Calculated properties

crystal	symmetry	system	experiment	theory	result
ZrHfCN	R3m, no. 160	-	-	DFT-PBEsol	density 10.20 g/cm³; mean distance to the nearest neighbour 2.281 Å; lattice constant a 3.241 Å; lattice constant c 15.89 Å; shortest distance from Zr to another atom 2.299 Å
Ag2Te	Cmce, no. 64	-	Ag2Te (P21/c): density = 8.318 g/cm³ (artificial material, specific gravity)	DFT-r2SCAN	density 7.959 g/cm³; mean distance to the nearest neighbour 2.890 Å; lattice constant a 5.055 Å; lattice constant b 7.484 Å; lattice constant c 7.574 Å; shortest distance from Ag to another atom 2.890 Å
GaInGe	P63/mmc, no. 194	-	-	DFT-PBEsol	density 6.391 g/cm³; mean distance to the nearest neighbour 2.747 Å; lattice constant a 4.333 Å; lattice constant c 8.219 Å; mean distance from the Ga site to its 3 nearest neighbours 2.502 Å
HfTaC2	C2/m	C2/m order	Ta0.5Hf0.5C (alloy, rock salt, Fm-3m): density = 13.6 g/cm³ (X-ray diffraction)	DFT-r2SCAN	density 13.59 g/cm³; mean distance to the nearest neighbour 2.254 Å; lattice constant a 10.16 Å; lattice constant b 4.537 Å; lattice constant c 6.431 Å; β of the conventional cell 108.5 °
CdBeO2	P3m1, no. 156	-	-	DFT-PBE	density 5.560 g/cm³; mean distance to the nearest neighbour 1.835 Å; lattice constant a 3.105 Å; lattice constant c 16.46 Å; mean distance from the Cd site to its 4 nearest neighbours 2.168 Å
GeSi4C5	R3m, no. 160	-	-	DFT-PBE	density 3.756 g/cm³; mean distance to the nearest neighbour 1.900 Å; lattice constant a 3.129 Å; lattice constant c 38.33 Å; mean distance from the Ge site to its 4 nearest neighbours 1.957 Å
NbHf5	Pmm2, no. 25	-	-	DFT-PBEsol	density 13.16 g/cm³; mean distance to the nearest neighbour 2.869 Å; lattice constant a 3.026 Å; lattice constant b 4.867 Å; lattice constant c 8.445 Å; mean distance from the Hf site to its first shell of neighbours 3.112 Å
NaCl-type BAs	-	-	BAs (F-43m): density = 5.22 g/cm³	DFT-PBE	density 5.791 g/cm³; mean distance to the nearest neighbour 2.308 Å; lattice constant a 4.616 Å; shortest distance from B to another atom 2.308 Å
GaAuCs2Cl6	Fm-3m, no. 225	-	-	DFT-PBEsol	density 4.731 g/cm³; mean distance to the nearest neighbour 2.678 Å; lattice constant a 10.15 Å; mean distance from the Au site to its 6 nearest neighbours 2.656 Å
ZnSnO2	C2/m, no. 12	-	-	DFT-r2SCAN	density 6.718 g/cm³; mean distance to the nearest neighbour 2.089 Å; lattice constant a 11.71 Å; lattice constant b 3.067 Å; lattice constant c 6.352 Å; β of the conventional cell 110.6 °
V2Si	P63/mmc, no. 194	-	V2Si (phase not stated): density = 5.48 g/cm³ (288 to 298 K)	DFT-PBEsol	density 5.681 g/cm³; mean distance to the nearest neighbour 2.445 Å; lattice constant a 4.216 Å; lattice constant c 4.935 Å; mean distance from the V site to its first shell of neighbours 2.652 Å
Mn2PtNi	Cmmm	-	-	DFT-PBEsol	density 11.33 g/cm³; mean distance to the nearest neighbour 2.606 Å; lattice constant a 5.605 Å; lattice constant b 6.728 Å; lattice constant c 2.828 Å; mean distance from the Mn site to its 12 nearest neighbours 2.676 Å